Simulation summary

Na2BaMgP2O8 (space group P-3), -0.75% biaxial strain in the (0001) plane; PBE; strain energy: 1.004 meV atom⁻¹; half-trace of the in-plane stress tensor (compression negative): -1.454 GPa
C₅Mo₂Ta₂W (space group P3m1), (0001) in-plane biaxial strain of +3%, no out-of-plane cell relaxation; vdW-DF-C09; electronic density of states near the Fermi level (within about 0.2 eV): 0.429 states/eV per atom
Ge₃Ni₃PtSi (space group Pm); MACE-MPA-0 (machine-learned potential); B_0: 134 GPa
LaPd₃Se₄ (space group Pm-3n), under biaxial strain of +1.5% in the (110) plane; PBE; atomic volume: 22.9 A^3/atom
hieratite (F₆K₂Si), +1.6% [001] uniaxial strain; r2SCAN+D3(BJ) (remark: doubtful); directionally averaged hole effective mass (harmonic mean): 6.414 m0
BP, two-dimensional structure; HSE06@PBE; VBM depth below vacuum: 5.34 eV
Ag₂Hg (space group P-6m2); PBE; ρ_calc: 11.64 g/cm^3; nearest-neighbor distance averaged over all atoms: 2.839 Å; unit cell dimension a: 4.835 Å; lattice parameter c: 2.933 Å; minimum distance from Hg to any other atom: 2.792 Å
Ag₂AlCu (space group P3m1); SCAN; electronic density of states near the Fermi level (within about 0.2 eV): 0.193 states/eV per atom
MoTaW₂ (space group C2/m), ordered C2/m structure with 44% unlike-atom pairs; r²SCAN; electronic density of states near the Fermi level (within about 0.4 eV): 0.411 states/eV per atom
BeS₂Zn (space group R3m); GW (G0W0 from PBE); computed VBM–CBM gap: 4.04 eV
WMoS3Se (space group P3m1); PET-OMat-S+D3(BJ) (machine-learned potential); atomic volume: 18.1 A^3/atom
Ga₆SSe₂Te₃, two-dimensional structure, uniaxial ε = +6% along the shortest lattice translation; PBE; computed VBM–CBM gap: 0.86 eV
beta-As₂Mg₃ (space group P-3m1); PBEsol; B_0: 57 GPa
GaS, two-dimensional structure; PBEsol; VBM depth below vacuum: 6.31 eV
IrO₄Rh (space group Cmmm); PBEsol (remark: without LO-TO splitting); highest Γ-point phonon frequency: 751 cm-1
Al₂InSb₃ (space group I-4m2); PBEsol; stiffness matrix element C33: 72.61 GPa; stiffness matrix element C44: 33.02 GPa; polycrystalline Poisson's ratio ν (Hill average): 0.280; theoretical Vickers hardness (H_v, empirical model): 3.901 GPa; longitudinal sound speed in the polycrystalline material: 4.209 km/s; transverse elastic wave velocity in the polycrystal: 2.328 km/s